Calculations on selenium substituting for antimony (Se_Sb) in rhombohedral GaAlSbAs (R3m) (1 of 7 replaced) with r²SCAN yield a substitution energy of 0.00 eV.
With MACE-MPA-0 (machine-learned potential), we obtain for silicon substituting for nitrogen (Si_N) in cubic ScN (1 of 16 replaced) a substitution energy of 6.16 eV.
With PET-OMat-S (machine-learned potential), we obtain for boron substituting for silicon (B_Si) (site 1 of 15) in trigonal GeSi15 (P3m1) (1 of 45 replaced) a substitution energy of 0.65 eV.
Calculations on aluminum substituting for tin (Al_Sn) (site 2 of 2) in orthorhombic Ag3Zn3Sn2 (Pmm2) (1 of 8 replaced) with PBE (remark: doubtful) yield a substitution energy of -0.22 eV.
With SevenNet-l3i5 (machine-learned potential), we obtain for antimony substituting for silicon (Sb_Si) in monoclinic ScInSi2O7 (C2) (1 of 6 replaced) a substitution energy of 5.73 eV.
Calculations on indium substituting for germanium (In_Ge) in antifluorite Mg2Ge (Fm-3m) (1 of 16 replaced) with r2SCAN+D3(BJ) (remark: doubtful: it includes the strain energy of another functional's geometry) yield a substitution energy of 1.34 eV.
Calculations on bismuth substituting for magnesium (Bi_Mg) (next to 2 P and 2 Se) in tetragonal Mg4P2Se (P4/mmm) (1 of 16 replaced) with r2SCAN+rVV10 (remark: doubtful: it includes the strain energy of another functional's geometry) yield a substitution energy of 0.87 eV.
With SevenNet-l3i5 (machine-learned potential), we obtain for chlorine substituting for tellurium (Cl_Te) (site 2 of 5) in rhombohedral Ga7Te10 (R32) (1 of 20 replaced) a substitution energy of -0.94 eV.